First-principles data

orthorhombic C1 Ga1 Zr3 (space group Cmcm, orthorhombic); r²SCAN; formation energy: -0.81 eV atom⁻¹
Bi3SbS2Se2Te2 (space group Pm); rev-vdW-DF2; formation energy: -0.32 eV atom⁻¹
Au2Sn3 (space group R-3c); r²SCAN; formation energy: -0.06 eV atom⁻¹
tetragonal Nb2 Ta1 Ti1 Zn12 (space group I4/mmm, tetragonal); r2SCAN+rVV10; formation energy: -0.19 eV atom⁻¹
rhombohedral Al1 Ge2 O6 Ta1 (space group R3, rhombohedral); r2SCAN+rVV10; formation energy: -2.41 eV atom⁻¹
Ti3CoRu2Si3 (space group Amm2); HSE (remark: doubtful: it includes the strain energy of another functional's geometry); formation energy: -0.87 eV atom⁻¹
monoclinic C3 Ge1 Si2 (space group Cm, monoclinic); r²SCAN; formation energy: -0.13 eV atom⁻¹
tetragonal Br2 Li1 Rb1 (space group P4/nmm, tetragonal); GGA-PBEsol; formation energy: -1.76 eV atom⁻¹
ScTl5S4 (space group C2/m), sheet, 1 layer; rVV10; formation energy: -0.73 eV atom⁻¹
trigonal F9 Pd1 Pt2 (space group P321, trigonal); vdW-DF-cx (remark: doubtful: it relaxed to a cell whose proportions differ from the given one's by over 8%); formation energy: -1.24 eV atom⁻¹
orthorhombic Pb2 S1 Se1 (space group Cmmm, orthorhombic); PET-OMat-S (machine-learned potential); formation energy: -0.56 eV atom⁻¹
orthorhombic Pt2 Si3 Ta1 (space group Pmc21, orthorhombic); r2SCAN+SOC (remark: doubtful: it includes the strain energy of another functional's geometry); formation energy: -0.61 eV atom⁻¹